Computed values

- NbSF2 (space group P4/mmm), Ta substituting for Nb, 1 in 8: PBEsol electronic density of states near the Fermi level (within about 0.4 eV) 0.454 states/eV per atom
- VTaC₂ (space group R3̄m, no. 166), Hf substitutional on Ta (Hf(Ta)), 25% Hf doping: revPBE electronic density of states near the Fermi level (within about 0.4 eV) 0.434 states/eV per atom
- MgIn2 (space group C2/m): r2SCAN+rVV10 electronic density of states near the Fermi level (within about 0.4 eV) 0.375 states/eV per atom
- TiNbGe₄ (space group F222, no. 22): PBEsol electronic density of states near the Fermi level (within about 0.4 eV) 0.346 states/eV per atom
- CuZnO₂ (space group R3m, no. 160): r2SCAN electronic density of states near the Fermi level (within about 0.4 eV) 0.624 states/eV per atom
- Sr₂CuO₃ (distrontium cuprate) (space group Immm, no. 71): PBE electronic density of states near the Fermi level (within about 0.4 eV) 0.132 states/eV per atom
- YPdAl (space group P31m, no. 157): PBEsol electronic density of states near the Fermi level (within about 0.4 eV) 0.666 states/eV per atom
- W2SeTe3 (space group Pm): PBE+D3(BJ) electronic density of states near the Fermi level (within about 0.4 eV) 0.291 states/eV per atom
- IrRh₂Al₃ (space group Cmmm, no. 65): PBE (remark: doubtful) electronic density of states near the Fermi level (within about 0.4 eV) 0.276 states/eV per atom
- IrPt₂Ni₅Si₈ (space group Pm, no. 6), neutral Pt-on-Ni antisite (Pt(Ni)) (site 4 of 5), supercell of 32 atoms: r2SCAN electronic density of states near the Fermi level (within about 0.4 eV) 0.238 states/eV per atom
- InBP₂ (space group R3m, no. 160), Sn substitutional on In (Sn(In)), substituted fraction x = 1/7: LDA electronic density of states near the Fermi level (within about 0.4 eV) 0.177 states/eV per atom
- PtNi2 (space group P-3m1), Ag substituting for Ni, under -3% of biaxial strain in the (0001) plane ({111} on the underlying cubic axes), 5.56% Ag: PBEsol electronic density of states near the Fermi level (within about 0.4 eV) 1.405 states/eV per atom, spin polarization near the Fermi level -57.82 %, total spin moment per cell 12.27 μ_B, largest on-site spin moment 0.696 μ_B
- CdZrNi2In (space group Cmmm): r2SCAN electronic density of states near the Fermi level (within about 0.4 eV) 0.582 states/eV per atom
- antiperovskite La₃AlC, Sn substitutional on Al (Sn(Al)), substituted fraction x = 1/8: r2SCAN electronic density of states near the Fermi level (within about 0.4 eV) 0.599 states/eV per atom
- Nb₄Sn₄S₁₁ClSe₄ (space group P3m1, no. 156): LDA (remark: doubtful) electronic density of states near the Fermi level (within about 0.4 eV) 0.369 states/eV per atom
- Hf3ZrN4 (space group Pm-3m), Sn substituting for Zr, 1 in 4: LDA electronic density of states near the Fermi level (within about 0.4 eV) 0.316 states/eV per atom
- InAlBAs₃ (space group P3m1, no. 156), Cd substitutional on In (Cd(In)), substituted fraction x = 1/4: PBE electronic density of states near the Fermi level (within about 0.4 eV) 0.108 states/eV per atom
- CoIr₃ (space group Pm3̄m, no. 221): PBE electronic density of states near the Fermi level (within about 0.4 eV) 1.353 states/eV per atom
- Ga₄N₃P (space group P3m1, no. 156), neutral N vacancy (V(N)) (site 2 of 3), supercell of 32 atoms: PBE electronic density of states near the Fermi level (within about 0.4 eV) 0.120 states/eV per atom
- ThCr2Si2-type BaRu₂As₂, Si substitutional on As (Si(As)), 6.25% Si doping: PBEsol electronic density of states near the Fermi level (within about 0.4 eV) 0.398 states/eV per atom
- NbW₃Se₈ (space group Pmm2, no. 25), neutral Se-on-W antisite (Se(W)) (site 1 of 3), supercell of 24 atoms: LDA electronic density of states near the Fermi level (within about 0.4 eV) 0.437 states/eV per atom
- ordered Ta₀.₅Nb₀.₅S₂ (space group P3̄m1, no. 164): PBE+D3(BJ) electronic density of states near the Fermi level (within about 0.4 eV) 0.467 states/eV per atom
- TaSn₂GeO₈ (space group I4̄2m, no. 121): PBE electronic density of states near the Fermi level (within about 0.4 eV) 0.189 states/eV per atom
- MoTaS₄ (space group P6̄m2, no. 187), neutral Ta-on-Mo antisite (Ta(Mo)), supercell of 24 atoms: PBE electronic density of states near the Fermi level (within about 0.4 eV) 0.442 states/eV per atom